MgAlF5 (C2/c) was studied in r2SCAN meta-GGA, where its electronic permittivity equals 1.93.

CsRb(N3)2 (P4/m) was studied in r2SCAN meta-GGA, where its bulk modulus equals 19 GPa.

Within r2SCAN meta-GGA, Cs2RbAlF6 (No. 225) is found to have a static dielectric constant of 7.1.

Within r2SCAN meta-GGA, TlInS2 (R-3m) is found to have a formation energy of -0.70 eV/atom.

Within HSE06 hybrid DFT, tetragonal zirconium oxide sulfide (No. 129) is found to have a calculated least direct gap of 1.66 eV.

Within r2SCAN meta-GGA, Ca2RhPdH6 (Fm-3m) is found to have a volume of 9.9 Å³/atom.

Within GGA-PBEsol, RhO2 (P42/mnm) is found to have a volume of 10.2 Å³/atom.

La2CoCuI (No. 38) was studied in r2SCAN meta-GGA, where its largest atomic moment equals 1.37 μB, its magnetisation equals 0.00 T, its size of the spin polarisation at Fermi level equals 0.0 % and its lead of parallel spins over the best other order equals -4.6 meV per magnetic atom.

NaSr3BiO6 (No. 167) was studied in r2SCAN meta-GGA, where its density equals 5.84 g/cm³, its energy above competing phases equals -55 meV/atom and its cohesive energy equals 4.68 eV/atom.

Within r2SCAN meta-GGA, CaGa4 (No. 139) is found to have a volume of 19.8 Å³/atom.

Within a fit to the RPA's screening (on r2SCAN's bands), CaMgZnN2 (No. 156) is found to have an inverse range of the screening of 1.36 Å⁻¹.

sodium hydride (No. 194) was studied in r2SCAN meta-GGA, where its calculated least direct gap equals 4.43 eV.